DFT results

Within r2SCAN+SOC, neutral calcium on the ruthenium site in Ca₃Ru₄Ga₄ (I4̄3m) (33-atom cell) is found to have a density of states within about 0.4 eV of the Fermi level of 0.589 states/eV per atom.

Fe₂P₂O₇ (C2/m) was studied in optB86b-vdW, where its largest spin moment on one atom equals 3.608 μB.

Lithium substituting for iron in Heusler Co₂FeSi (1 in 8) was studied in r2SCAN-L (remark: doubtful), where its spin polarisation near the Fermi level equals -29.46 %.

Within hybrid DFT (HSE06), La₂Y₂Lu₂O₉ (P3̄m1) is found to have a calculated widest gap near the Fermi level of 5.405 eV and a calculated gap between filled and empty levels of 5.405 eV.

A neutral cadmium-site vacancy (site 3 of 5) in ordered Cd₀.₆₂₅Zn₀.₃₇₅S₀.₈₇₅Se₀.₁₂₅ (P3m1) (48-atom cell) was studied in DFT-PBEsol (remark: doubtful), where its net spin moment of the cell equals 0.343 μB and its largest spin moment on one atom equals 0.061 μB.

A neutral hafnium-site vacancy in HfRu₂In (P4/mmm) (32-atom cell) was studied in DFT (r2SCAN), where its density of states within about 0.4 eV of the Fermi level equals 0.799 states/eV per atom.

A neutral chlorine-site vacancy in a sheet of CaOCl (24-atom cell) was studied in MS0 (remark: doubtful), where its electron affinity equals 4.50 eV.

Within DFT (r2SCAN), the (100) surface of Sr2PtI (P21/m) (12.3 Å film) is found to have a surface energy of 0.33 J/m².